Simulation summary

Q: What does transition-state theory on HSE06-D3(BJ)//r²SCAN+rVV10 give for the reaction O-H* + Hf(NMe2)4 → O-Hf(NMe2)3* + HNMe2 (Hf(NMe2)4 = tetrakis(dimethylamido)hafnium) at a full inhibitor layer of p-toluidine (bound by toluidine + OH* → C7H8N* + H2O; 4.2 per nm²), less one molecule per cell, on amorphous HfO2 with 6.7 OH per nm² (1.19 nm² cell, gas at 10 Pa) (remark: not checked against measurements; from a constrained structure, not a true saddle; one patch of a glass that a learned potential made; with estimated vibrations)?
A: The log10[k(250 °C)/s⁻¹] for the adsorbed precursor state reacting is -19.1.